Computed values

compound; symmetry; functional; remark; heat of formation [eV atom⁻¹]
Au3Pt4; R-3m; LDA; doubtful: it includes the strain energy of another functional's geometry; 0.06
Ca6SnZn5; Immm; r2SCAN; -; -0.33
OPb2V6; P-3m1; LDA; doubtful: it includes the strain energy of another functional's geometry; -0.37
Al8Ir2Rh; Immm; r²SCAN+SOC; doubtful: it includes the strain energy of another functional's geometry; -0.69
Ni8PtV2; C2/m; SevenNet-l3i5 (machine-learned potential); -; -0.25
Ga3Ir2Pd; P4/mmm; PET-OMat-S (machine-learned potential); -; -0.44
BaO9Sr2V3; P-3m1; HSE06; doubtful: it includes the strain energy of another functional's geometry; -2.74
Hf5Ru6Ta; Immm; PBEsol; -; -0.68
Ca3Ge2Ni7; R-3m; LAK; doubtful: it includes the strain energy of another functional's geometry; -0.19
Sr3Mg2Cu2As4; P-3m1; r2SCAN; -; -1.04
Co4MgSn6; I-42m; N12; doubtful: it includes the strain energy of another functional's geometry; -0.32
Al5Ir4Pt; P4/mmm; MS-B86bl; doubtful: it includes the strain energy of another functional's geometry; -0.99
Cu3NiPt; Imm2; MACE-MPA-0 (machine-learned potential); -; -0.05
AgCd2Cu3Ge2S4Se4; C2; r2SCAN; -; -0.44
C4SiTiW2; P3m1; optPBE-vdW; doubtful: it includes the strain energy of another functional's geometry; 0.14
Ce2OS3; Pn-3m; HSE06; -; -2.10
Cr2FeMoTa2; C2/m; AM05; doubtful: it includes the strain energy of another functional's geometry; -0.06
ScVO3; R-3; PBEsol; -; -2.90
O6Rh2Sr; P-31m; PBEsol; doubtful; -1.25
CoCu5Ni6Pt2; Cm; PET-OMat-S (machine-learned potential); -; 0.02
As4CdSn2Zn; I-4; PET-MAD-S 1.6 (machine-learned potential); -; -0.22
GaSi3C3N; Pm; PET-OMAD-S (machine-learned potential); -; -0.38
V8Ir; I4/mmm; HSE06; doubtful: it includes the strain energy of another functional's geometry; -0.29
Al2InN4Sc; C2/m; r2SCAN; -; -1.13